Simulation summary

When 1,3-dimethylimidazol-2-ylidene adsorbed on amorphous SiO2 with 4.1 Si-CH3 per nm² (coverage 0.69 per nm², intact) is calculated with r2SCAN+rVV10 (remark: not checked against measurements; one small patch, and a learned potential made the glass), the energy of adsorption, negative when adsorption is favorable is -1.04 eV. When the CH3CHCHCCH/Mo(321) adsorption system is calculated with rev-vdW-DF2 (remark: this method missed its lab check), the E_ad (negative = bound) is -4.62 eV and the E_f (vs. CH4(g), H2(g)) is 2.72 eV. When NEt3 adsorbed on β-Si3N4(0001) with 6.0 F and 6.0 NH per nm² (coverage 0.67 per nm², intact) is calculated with RPBE-D3//r2SCAN+rVV10 (remark: not checked against measurements), the energy of adsorption, negative when adsorption is favorable is -0.54 eV. We ran ωB97M-V//r2SCAN+rVV10 on SiMe2(NMe2)2 adsorbed on AlN(0001), with NH2 on three in four of the top Al atoms and NH3 on the rest (coverage 1.00 per nm², intact) (remark: not checked against measurements; the slab has an unscreened polarization field) and found that its energy of adsorption, negative when adsorption is favorable is -0.68 eV. When CH2 adsorbed on bare RuAl(110) (coverage 1.00 per nm², intact) is calculated with RPBE (remark: the same calculation in r2SCAN+rVV10 missed its lab check), the energy of adsorption, negative when adsorption is favorable is -3.93 eV. When HBr adsorbed on a bare anatase TiO2(101) slab (coverage 0.86 per nm², intact) is calculated with r2SCAN+rVV10 (remark: not checked against measurements; at best metastable, as a reacted form is lower in r2SCAN+rVV10), the energy of adsorption, negative when adsorption is favorable is -0.44 eV. When Ti(OMe)4 adsorbed on amorphous Al2O3 with 7.2 OH per nm² (coverage 0.90 per nm², intact) is calculated with RPBE-D3//r2SCAN+rVV10 (remark: not checked against measurements; one small patch, and a learned potential made the glass; counts from the monomer, though the vapour can be largely dimers; the surface is metastable, as it has a lower form), the energy of adsorption, negative when adsorption is favorable is -1.74 eV. We ran CCSD(T)-corrected RPA+rSE//r2SCAN+rVV10 on NH3 adsorbed on a free monolayer of h-BN (coverage 0.74 per nm², intact) (remark: not checked against measurements) and found that its energy of adsorption, negative when adsorption is favorable is -0.12 eV. When BH2OCH(CH2N(CH3)2)(CH3) on Ni(111) is calculated with rev-vdW-DF2 (remark: this method missed its lab check), the E_ad (negative = bound) is -1.73 eV and the formation energy relative to BH3(g), H2O(g), CH4(g), NH3(g) and H2(g) is 0.88 eV. When iPrNH2 adsorbed on bare Cu(111) (coverage 1.14 per nm², intact) is calculated with rev-vdW-DF2 (remark: the same calculation in r2SCAN+rVV10 missed its lab check), the energy of adsorption, negative when adsorption is favorable is -0.90 eV. When SiHMe3 adsorbed on Si(111), with one H on each top Si atom (coverage 0.87 per nm², intact) is calculated with RPBE-D3//r2SCAN+rVV10 (remark: not checked against measurements), the energy of adsorption, negative when adsorption is favorable is -0.28 eV. When Sn(NMe2)4 adsorbed on fluorinated monoclinic HfO2(001), with 7.6 bridging F per nm² (coverage 0.95 per nm², intact) is calculated with r2SCAN+rVV10 (remark: not checked against measurements; one of several forms of this termination; the surface is metastable, as it has a lower form), the energy of adsorption, negative when adsorption is favorable is -3.07 eV. When SiCl2 on the Si/Ti-terminated C54 TiSi2(131) surface (a < b < c setting) is calculated with RPBE//rev-vdW-DF2 (remark: the same calculation in rev-vdW-DF2 missed its lab check; some starts fell apart, so it may be short-lived), the E_ad (negative = bound) is -2.53 eV and the energy of formation from HCl(g), SiH4(g) and H2(g) is -2.61 eV. We ran r2SCAN+rVV10 on ZrCl4 adsorbed on 4H-SiC(0001) with monolayer H termination of the top Si atoms (coverage 1.02 per nm², intact) (remark: not checked against measurements) and found that its energy of adsorption, negative when adsorption is favorable is -0.32 eV. When SiMe3(OMe) adsorbed on bare Ge(100), with buckled dimers (p(2×2)) (coverage 0.78 per nm², intact) is calculated with r2SCAN+rVV10 (remark: this method missed its lab check), the energy of adsorption, negative when adsorption is favorable is -1.03 eV. When SiH3(NEt2) adsorbed on a free monolayer of MoS2 (coverage 0.72 per nm², intact) is calculated with HSE06-D3//r2SCAN+rVV10 (remark: not checked against measurements), the energy of adsorption, negative when adsorption is favorable is -0.72 eV. When Mo(CO)6(ads) on a-InGaZnO4, OH site density 6.9 /nm² (coverage 0.86 per nm², intact) is calculated with r2SCAN+rVV10 (remark: not checked against measurements; one small patch, and a learned potential made the glass; the surface is metastable, as it has a lower form), the energy of adsorption, negative when adsorption is favorable is -0.72 eV. We ran optB88-vdW//rev-vdW-DF2 on SiI3CH3 adsorbed on Si-terminated ZrSi2(021) (axes c < a < b) (remark: the same calculation in rev-vdW-DF2 missed its lab check) and found that its E_ad (negative = bound) is -0.87 eV and its formation energy relative to CH4(g), SiH4(g), HI(g) and H2(g) is -2.88 eV. We ran r2SCAN+rVV10 on SiMe3(NMe2) adsorbed on W(110), with half a layer of O in threefold hollows (2×1) (coverage 0.88 per nm², intact) (remark: not checked against measurements) and found that its energy of adsorption, negative when adsorption is favorable is -0.85 eV. We ran rev-vdW-DF2//r2SCAN+rVV10 on SiH2I2 over fluorinated β-Ga2O3(010) bearing F at 2.9 nm⁻² in terminal and 8.7 nm⁻² in bridging sites (coverage 0.73 per nm², intact) (remark: not checked against measurements; the surface is metastable, as it has a lower form; at best metastable, as a reacted form is lower in r2SCAN+rVV10) and found that its energy of adsorption, negative when adsorption is favorable is -0.93 eV. We ran RPBE-D3//r2SCAN+rVV10 on AlCl3 on GaN(0001) with 75% of top Ga sites capped by NH2 and 25% by NH3 (coverage 0.95 per nm², intact) (remark: not checked against measurements; the slab has an unscreened polarization field; counts from the monomer, though the vapour can be largely dimers) and found that its energy of adsorption, negative when adsorption is favorable is -1.72 eV. We ran rev-vdW-DF2 on HF on clean CoSi2(111) with a Si-Co-Si trilayer termination (coverage 0.91 per nm², intact) (remark: not checked against measurements) and found that its energy of adsorption, negative when adsorption is favorable is -0.21 eV. When atomic H adsorbed on fluorinated wurtzite ZnO(0001), with 5.6 bridging F per nm² (coverage 0.92 per nm²) is calculated with r2SCAN+rVV10 (remark: not checked against measurements; a self-trapped state could be lower; the gap nearly closes, so it's sensitive to the cell and method; the slab has an unscreened polarization field; a bond of the surface opens), the energy of adsorption, negative when adsorption is favorable is -2.14 eV and the adsorption energy referenced to half a gas-phase H2 molecule is 0.20 eV. We ran rev-vdW-DF2 on CH3N(CH3)CH2C(CH3)O/θ-CuAl2(001) (Al-terminated) (remark: this method missed its lab check) and found that its E_ad (negative = bound) is -2.92 eV and its formation energy relative to CH4(g), H2O(g), NH3(g) and H2(g) is 2.50 eV.